compound, symmetry, case, theory, remark, energy of substitution [eV]
Zn2GeSiN4, "I-4, No. 82", "Bi(Ge), 1 in 4", GGA-PBEsol, -, 4.37
Zr2AuAl2, P4/mbm, "Ag substituting for Au, 1 in 8", HSE, doubtful: it includes the strain energy of another functional's geometry, 1.21
AlB2, P6/mmm, "Ir substituting for Al, 1 in 24", LDA, doubtful: it includes the strain energy of another functional's geometry, 0.93
Sc2Ti2N3, "P-1, No. 2", "P(N) (next to 3 Sc and 3 Ti), 1 in 15", LDA, doubtful: it includes the strain energy of another functional's geometry, 3.81